Compound	Space group	Theory	Excess enthalpy over a mechanical mixture of P6/mmm GdPd2Ga3 and P6/mmm GdPd2Si3 [meV/atom]	ν_VRH	Speed of sound (longitudinal, polycrystalline) [km s⁻¹]	v_t (polycrystal) [km s⁻¹]	θ_D^el [K]
GdPd2Ga2Si	Cmmm	r²SCAN	-25.78	0.291	4.947	2.687	347.0